When RbAl2F7 (P4/mmm) is calculated with PBEsol, harmonic, the softest optical mode frequency at q = 0 in GGA-PBEsol (negative if unstable) is 69 1/cm, the highest Γ-point phonon frequency without LO-TO splitting (PBEsol) is 703 1/cm, the lowest cell-doubling zone-boundary phonon frequency from PBEsol (imaginary frequencies given as negative) is -57 1/cm, the GGA-PBEsol frequency of the leading phonon instability (negative, 0 if absent) is -57 1/cm and the upper edge of the PBEsol phonon spectrum is 778 1/cm.